First-principles data

optB88-vdW//rev-vdW-DF2 gives the reaction Ti(N(CH3)2)2(NH)* → Ti(N(CH3)2)(NH)* + N(CH3)2* on N/Ti-terminated TiN(100) (remark: this method puts whole depositions too far uphill) a surface reaction energy ΔE, each adsorbate in its own cell of 1.25 eV. ωB97M-V/SMD//B3LYP-D4 predicts that the aqueous-phase reaction between SiHF(SiH3)2 and H2O forming SiF(OH)(SiH3)2 and H2 (1 M undissociated species in pure water, implicit solvent only) (remark: checked against only a few measurements) has a Gibbs free energy of reaction at 25 °C of -75.1 kJ/mol and a reaction electronic energy of -63.4 kJ/mol. PBE0-D3(BJ) on r2SCAN+rVV10 geometries predicts that one N2 molecule in SiO2 in the amorphous state (in the ring of 7 Si and 7 O forming one cell's limiting constriction, whose centre lies 2.08 Å from the nearest atom of the undistorted network, shortest contact 2.65 Å for N···O) (remark: not checked against measurements; a learned potential made the glass) has a permeation energy barrier ΔE_perm (top of the easiest pathway through the glass, with the free gas as zero) of 0.89 eV and an activation energy for diffusion, from the most stable site to the top of the easiest path through the glass of 1.16 eV. r2SCAN predicts that Mo at the (10-11)[1-210] symmetric tilt grain boundary in hcp Ru (one solute atom per 0.66 nm²) (remark: not checked against measurements) has a FS segregation energy with the solute staying at the site exposed by cleavage, substitutional site in bulk Ru as zero (negative = bound) of 0.14 eV. RPBE//r2SCAN+rVV10 predicts that the reaction HF(g) → HF(surface, split or whole) on (0001) face of beta-Si3N4 bearing, per square nanometer, 6.0 F and 6.0 NH, then modified by adsorption of 5.3 HF per square nanometer (1.50 nm^2 surface supercell) (remark: not checked against measurements; a rebuilt layer, which a real surface needn't reach) has an avg. reaction energy, zero to current coverage of -0.71 eV and a mean reaction energy between 4.0 nm⁻² and this coverage of -0.80 eV. r2SCAN ΔSCF on r2SCAN+rVV10 geometries gives a C atom (in C6H18N3Zr; bonded to 3 H and N; one of 6 alike) of the adsorbed product of the step O-H* + Zr(NMe2)4 → O-Zr(NMe2)3* + HNMe2 on hydroxyl-covered wurtzite-type ZnO(0001) bearing 5.6 bridge-bonded OH groups per square nanometer (areal coverage of 0.92 per square nanometer) (remark: not checked against measurements; the slab has an unscreened polarization field; the product may have lower forms) a C 1s binding energy shift with respect to C bound to 3 H and one N in gas-phase TDMAZr of -2.34 eV, an initial-state contribution to the C 1s core-level shift relative to C bonded to 3 H and N in gas-phase Zr(NMe2)4 of -1.09 eV and a final-state (screening) part of the C 1s shift (relative to C bonded to 3 H and N in gaseous Zr(NMe2)4) of -1.25 eV. r2SCAN predicts that diffusion of the N_Si-V_Si complex in 3C-SiC (F-43m) (path: the lowest for long-range travel, charge -1) (remark: not checked against measurements) has a diffusion barrier of 6.10 eV. optB88-vdW//rev-vdW-DF2 predicts that CsCl-type ScZn (remark: not checked against measurements) has a formation enthalpy at 298 K including harmonic vibrational contributions of -0.414 eV/atom.